Compound, System, Functional, Remark, NQCC C_Q for ¹⁷O [MHz]
amorphous InGaZnO₄ generated with a cooling rate of 3 K/ps, "O atom (bonded to 1 Ga and 3 Zn; 2.58 Å from the defect) at interstitial H (charge -1; as H on metal; nearest metals Zn at 1.8 Å, In at 2.0 Å, In at 2.4 Å, Ga at 2.7 Å and Ga at 2.7 Å)", LAK on r2SCAN geometries, such values missed their lab check; a learned potential made the glass; usually not the lowest form at this charge, 1.75